First-principles data

DFT-r2SCAN predicts that Al1 Mg3 Pd4 Y16 (space group R3m) has an electronic DOS at the Fermi energy of 0.92 per eV per atom. DFT-r2SCAN gives PdCuAg4 (space group C2/m) an electronic DOS at the Fermi energy of 0.28 per eV per atom. DFT-r2SCAN gives Pd15 Pt1 Sn4 (space group P4/mmm) an electronic DOS at the Fermi energy of 0.36 per eV per atom. DFT-r2SCAN gives Cr3 Cu1 Pd12 (space group P4/mmm) an electronic DOS at the Fermi energy of 1.35 per eV per atom. DFT-r2SCAN predicts that B2 Co1 Ta2 (space group Immm) has an electronic DOS at the Fermi energy of 0.38 per eV per atom. DFT-r2SCAN gives Ba1 In3 Mg2 (space group P6$_3$/mmc) an electronic DOS at the Fermi energy of 0.54 per eV per atom. r2SCAN+rVV10 predicts that Ag5Br5Cl2 (space group P-1) has an electronic DOS at the Fermi energy of 0.40 per eV per atom. r2SCAN+rVV10 gives CaHfSb2 (space group R-3m) an electronic DOS at the Fermi energy of 0.18 per eV per atom.